Calculated properties

Within LAK + Boltzmann transport with a constant mean free path, L12 ZrRh3 in Pm-3m (r2SCAN structure) (remark: the same calculation in r2SCAN missed its lab check) is found to have a Hall carrier concentration nH at 295 K (from the magnitude of the mean RH) of 5.81 ×10²² cm⁻³ and a Hall mobility per nanometre of carrier mean free path (T = 295 K) of 1.45 cm²/(V s).
orthorhombic YPdAl (DFT-r2SCAN optimised structure, b0 < a0 < c0) was studied in r²SCAN with spin–orbit coupling + Boltzmann transport with a constant mean free path (remark: the same calculation in r2SCAN missed its lab check), where its Hall carrier concentration nH at 295 K (from the magnitude of the mean RH) equals 3.94 ×10²² cm⁻³ and its Hall mobility per nanometre of carrier mean free path (T = 295 K) equals 0.798 cm²/(V s).
Within r²SCAN + Boltzmann transport with a constant mean free path, LaPtGe in I41md (r2SCAN structure) (remark: this method missed its lab check) is found to have a Hall carrier concentration nH at 295 K (from the magnitude of the mean RH) of 2.93 ×10²² cm⁻³ and a Hall mobility per nanometre of carrier mean free path (T = 295 K) of 0.960 cm²/(V s).
Within HSE06 + Boltzmann transport with a constant mean free path, orthorhombic CaPtIn₂ in Cmcm (r2SCAN-relaxed structure, a < c < b) (remark: the same calculation in r2SCAN missed its lab check) is found to have a Hall carrier concentration nH at 295 K (from the magnitude of the mean RH) of 16.7 ×10²² cm⁻³ and a Hall mobility per nanometre of carrier mean free path (T = 295 K) of 0.243 cm²/(V s).